Simulation summary

Q: What does hybrid DFT (HSE06) give for Ag on Zn's site next to Ga on Zn's site in wurtzite ZnO [P63mc] (charge +1, spin 1/2, about C1 symmetry)?
A: The total net spin on silver atoms is 0.44 electrons, the total net spin on gallium atoms is 0.00 electrons, the total net spin on oxygen atoms is 0.54 electrons and the total net spin on zinc atoms is 0.01 electrons.